We ran DFT (r2SCAN) on hexagonal Cu4PdSr (space group P-6m2) (biaxially strained by +1.5% in the (0001) plane, cell otherwise fixed) and found that its calculated band gap is 0.00 eV. We ran rMS-RPBEl on trigonal Sn4NbS6Se4 (space group P3m1) and found that its density of states within about 0.4 eV of the Fermi level is 0.168 states/eV per atom. We ran DFT-LDA on trigonal Zn2In2O5 (space group P-3m1) and found that its mean electron mass is 0.20 m_e. We ran DFT (r2SCAN) on RuPtAl2 (space group Fmm2) and found that its density of states within about 0.4 eV of the Fermi level is 0.224 states/eV per atom and its energy relative to the P4/mmm order with 67% unlike pairs is 30.86 meV/atom. When Ti12CO3N2 (space group Cmm2) (at 7.5 GPa) is calculated with DFT (r2SCAN), the density of states within about 0.4 eV of the Fermi level is 0.493 states/eV per atom. When orthorhombic Pt3Co4 (space group Imm2) is calculated with DFT (PBEsol), the density of states within about 0.2 eV of the Fermi level is 1.044 states/eV per atom, the spin polarisation near the Fermi level is -59.32 % and the largest spin moment on one atom is 1.813 μB. When orthorhombic C4H6N2Te2Ge (space group Pmmn) (at 2 gigapascals) is calculated with r2SCAN+D3(BJ), the calculated band gap is 2.35 eV. When trigonal MnSrTeO6 (space group P312) is calculated with SevenNet-0 (machine-learned potential), the lowest optical phonon at the zone centre (negative if imaginary) is 111.3 cm⁻¹. When Ca4Mg4Si3Ge (space group I4mm) (+1% biaxial strain in the (001) plane) is calculated with PET-MAD-S 1.6 (machine-learned potential), the energy relative to the unstrained cell is 1.423 meV/atom and the mean in-plane stress, positive in tension is 0.955 GPa. When monoclinic TaBiBa2O6 (space group C2/m) (biaxially strained by +3% in the (010) plane, cell otherwise fixed) is calculated with HLE16 (remark: doubtful), the hole mass (harmonic mean over directions) is 0.500 m_e. When tetragonal MgCaGe2P4 (space group I-4) is calculated with DFT (r2SCAN), the mean electron mass is 0.26 m_e. We ran GLLB-SC on monoclinic InAlGa4Sc2O12 (space group C2) (remark: doubtful: the differences between the cells may be largely numerical noise or rounding) and found that its hole mass (harmonic mean over directions) is 2.813 m_e. When tetragonal GaAgS2 (+3.6% (100) biaxial strain) is calculated with WC, the median energy of the optical transitions is 4.859 eV. We ran DFT (r2SCAN) on rhombohedral Mg7S5Se2 (space group R-3m) (-2.4% (0001) biaxial strain) and found that its mean electron mass is 0.34 m_e. We ran HSE06+D3 on monoclinic TiSeS4 (space group P2/m) (-1.2% (100) biaxial strain) and found that its calculated band gap is 1.05 eV. We ran hybrid DFT (HSE06) on monoclinic Cu4Co2Ni5 (space group Cm) and found that its net moment is 0.71 μB/atom. When tetragonal Bi2O2Te (space group I4/mmm) (+3% [100]/[001] shear strain) is calculated with HSE12s, the calculated smallest direct gap is 1.687 eV. We ran DFT (PBEsol) on PtCu (space group Pmmn) and found that its energy of formation is -0.09 eV/atom. We ran PET-MAD-S 1.6 (machine-learned potential) on Nb2V2Pt (space group Pm) (Pm order with 55% unlike pairs) and found that its shear modulus (Hill average) is 55.34 GPa, its Young's modulus (Hill average) is 150.4 GPa, its highest zone-centre vibration of the computed cell is 303.9 cm⁻¹, its energy relative to the P2/m order is -7.367 meV/atom, its Poisson's ratio (Hill average) is 0.359 and its longitudinal speed of sound in a polycrystal is 4.951 km/s. When cubic InNiLi2 (space group F-43m) (in the unit cell of Li2PtIn) is calculated with vdW-DF-cx, the bulk modulus is 43 GPa. When orthorhombic Hg4Rh3Ru3Cr2 (space group Pmmm) is calculated with PBEsol+DMFT, the calculated band gap is 0.00 eV. We ran DFT (PBEsol) on hexagonal Ni2Co3Ba (space group P6/mmm) (in the unit cell of BaRh3Ni2) and found that its density of states within about 0.2 eV of the Fermi level is 1.719 states/eV per atom, its spin polarisation near the Fermi level is -85.74 % and its largest spin moment on one atom is 1.711 μB. When rhombohedral TaAuBr6 (space group R-3) (at 4 gigapascals) is calculated with mTASK, the mean electron mass is 0.80 m_e. When orthorhombic Mn2WB4 (space group Immm) (+1.5% (010) biaxial strain) is calculated with DFT (r2SCAN) (remark: doubtful), the energy relative to the unstrained cell is 7.257 meV/atom and the mean in-plane stress, positive in tension is 8.856 GPa.